Calculated properties

Fe2Ir(100) in C2/m, #12, film 4.2 angstroms in thickness / PBEsol+DMFT / maximum long-time d-shell magnetic moment in the paramagnetic phase: 2.731 μB / largest equal-time local magnetic moment of any d shell: 2.902 μB
Ni4CuSe8(001) in F-43m, #216, film 4.9 angstroms in thickness / SevenNet-0 (machine-learned potential) / E_surf: 0.20 J/m^2
Pt2Ag in P3, #143, neutral Ag-site vacancy (next to 3 Ag and 9 Pt), 36 atoms per supercell / HSE06 / density of electronic states g(E) within roughly 0.4 eV on either side of the Fermi level: 0.587 states/eV per atom
RhPt2Pd8 in C2/m / PET-OMat-S (machine-learned potential) / bulk modulus: 179 GPa
KAuCl2 in C2/m / WC / computed smallest direct gap: 3.998 eV
fluorite-type radium fluoride(110), film 11.2 angstroms in thickness / r²SCAN+D4+SOC / E_surf: 0.51 J/m^2
Cu4GaP10 in R3m, #160, neutral Cu-site vacancy (4-fold site), 30 atoms per supercell / PBEsol / density of electronic states g(E) within roughly 0.4 eV on either side of the Fermi level: 0.410 states/eV per atom
Y8Al(110) in I4/mmm, #139, film 14.8 angstroms in thickness / rMS-RPBEl / density of electronic states g(E) within roughly 0.2 eV on either side of the Fermi level: 1.775 states/eV per atom
Cd2ZnSe3(10-10) in P31m, #157, film 12.6 angstroms in thickness / r2SCAN / E_surf: 0.31 J/m^2
CuZn8 in I4/mmm, (110) surface, 11.4 Å film / r2SCAN / vacuum work function: 4.44 eV
Mg4Sc3TiRh4Pt4 in P-42m, #111 / PBEsol / density of electronic states g(E) within roughly 0.4 eV on either side of the Fermi level: 0.422 states/eV per atom
Mo2Ru3Si3Ge2 in P2/m, #10, neutral Mo-site vacancy, 30 atoms per supercell, pure elements as reference / r²SCAN+SOC (remark: doubtful: it includes the strain energy of another functional's geometry) / defect formation energy: 0.51 eV